Task: estimate the DFT-r2SCAN result for ZrO2 in the antipolar Pbca structure with a cation-site Te doping level of 6.25% (stress-free, one quasi-random Zr30Te2O64 cell) (remark: not checked against measurements).
Answer: smallest of the three pseudocubic lattice parameters 5.066 Å, pseudocubic lattice parameter bpc, with apc ≤ bpc ≤ cpc 5.119 Å and largest of the three pseudocubic cell lengths 5.285 Å

Task: estimate the r²SCAN+rVV10 result for monoclinic (P21/c) ZrO2 with Y on 3.12% of the cation sites and Nb on 3.12% of the cation sites (stress-free, one quasi-random Zr30YNbO64 cell) (remark: not checked against measurements).
Answer: smallest of the three pseudocubic lattice parameters 5.130 Å, pseudocubic lattice parameter bpc, with apc ≤ bpc ≤ cpc 5.236 Å and largest of the three pseudocubic cell lengths 5.288 Å

Q: What does r²SCAN+rVV10 give for orthorhombic antipolar ZrO2 (space group No. 61, Pbca) containing cadmium on 3.12% of its cation sites and charge-balancing oxygen vacancies on 1.56% of its O sites (stress-free, one quasi-random Zr31CdO63 cell) (remark: not checked against measurements)?
A: The smallest of the three pseudocubic lattice parameters is 5.033 Å, the pseudocubic lattice parameter bpc, with apc ≤ bpc ≤ cpc is 5.103 Å and the largest of the three pseudocubic cell lengths is 5.263 Å.

Task: estimate the DFT (LDA) result for vacancy-compensated ZrO2:La (space group P42/nmc, 6.25 at.% La on a cation basis, 1.56% of O sites empty, dopants successively filling neighboring cation planes ⊥ b of the polar phase) (stress-free, Zr30La2O63 cell) (remark: not checked against measurements).
Answer: smallest of the three pseudocubic lattice parameters 5.075 Å, pseudocubic lattice parameter bpc, with apc ≤ bpc ≤ cpc 5.096 Å and largest of the three pseudocubic cell lengths 5.100 Å

Q: What does r²SCAN+rVV10 give for ZrO2, tetragonal, S.G. P42/nmc, cation sites 12.5% Al and 6.25% Mo (stress-free, one quasi-random Zr26Al4Mo2O64 cell) (remark: not checked against measurements; the tetragonal cell is distorted, and is tetragonal only on average)?
A: The smallest of the three pseudocubic lattice parameters is 5.034 Å, the pseudocubic lattice parameter bpc, with apc ≤ bpc ≤ cpc is 5.053 Å and the largest of the three pseudocubic cell lengths is 5.226 Å.

Q: What does DFT-r2SCAN give for P42/nmc ZrO2 containing 3.12% uncompensated V_O per O site (clamped to the polar phase's (111) plane at 0% biaxial strain, in its own lowest orientation, Zr32O62 cell) (remark: not checked against measurements)?
A: The smallest of the three pseudocubic lattice parameters is 5.086 Å, the pseudocubic lattice parameter bpc, with apc ≤ bpc ≤ cpc is 5.088 Å and the largest of the three pseudocubic cell lengths is 5.223 Å.

Task: estimate the DFT-PBEsol result for orthorhombic antipolar ZrO2 (space group No. 61, Pbca) containing calcium on 3.12% of its cation sites and charge-balancing oxygen vacancies on 1.56% of its O sites (clamped to the polar phase's (111) plane at +2% biaxial strain, in its own lowest orientation, one quasi-random Zr31CaO63 cell) (remark: not checked against measurements).
Answer: smallest of the three pseudocubic lattice parameters 5.084 Å, pseudocubic lattice parameter bpc, with apc ≤ bpc ≤ cpc 5.126 Å and largest of the three pseudocubic cell lengths 5.301 Å

Task: estimate the DFT-r2SCAN result for polar orthorhombic (Pca21) Hf0.5Zr0.5O2 with Mg on 3.12% of the cation sites and compensating vacancies on 1.56% of the O sites (clamped to the polar phase's (111) plane at +3% biaxial strain, in its own lowest orientation, one quasi-random Zr16Hf15MgO63 cell) (remark: not checked against measurements).
Answer: smallest of the three pseudocubic lattice parameters 5.117 Å, pseudocubic lattice parameter bpc, with apc ≤ bpc ≤ cpc 5.130 Å and largest of the three pseudocubic cell lengths 5.338 Å

Task: estimate the DFT (LDA) result for antipolar orthorhombic (Pbca) HfO2 with Mg on 3.12% of the cation sites and compensating vacancies on 1.56% of the O sites (clamped to the polar phase's (111) plane at +2% biaxial strain, in its own lowest orientation, one quasi-random Hf31MgO63 cell) (remark: not checked against measurements).
Answer: smallest of the three pseudocubic lattice parameters 5.004 Å, pseudocubic lattice parameter bpc, with apc ≤ bpc ≤ cpc 5.043 Å and largest of the three pseudocubic cell lengths 5.222 Å

Q: What does r²SCAN+rVV10 give for Ba-Mo co-doped m-ZrO2 (P21/c), 6.25 cat% Ba and 6.25 cat% Mo (stress-free, one quasi-random Zr28Ba2Mo2O64 cell) (remark: not checked against measurements; the monoclinic phase is strongly distorted)?
A: The smallest of the three pseudocubic lattice parameters is 5.181 Å, the pseudocubic lattice parameter bpc, with apc ≤ bpc ≤ cpc is 5.202 Å and the largest of the three pseudocubic cell lengths is 5.448 Å.

Q: What does DFT-PBEsol give for tetragonal (P42/nmc) HfO2 with V on 6.25% of the cation sites and N on 3.12% of the anion sites (stress-free, one quasi-random Hf30V2O62N2 cell) (remark: not checked against measurements)?
A: The smallest of the three pseudocubic lattice parameters is 5.043 Å, the pseudocubic lattice parameter bpc, with apc ≤ bpc ≤ cpc is 5.044 Å and the largest of the three pseudocubic cell lengths is 5.182 Å.

Task: estimate the DFT-r2SCAN result for In-doped orthorhombic Pbcn HfO2 with 18.8% of cation sites doped and charge-compensating O vacancies on 4.69% of O sites (stress-free, one quasi-random Hf26In6O61 cell) (remark: not checked against measurements).
Answer: smallest of the three pseudocubic lattice parameters 4.931 Å, pseudocubic lattice parameter bpc, with apc ≤ bpc ≤ cpc 5.260 Å and largest of the three pseudocubic cell lengths 5.724 Å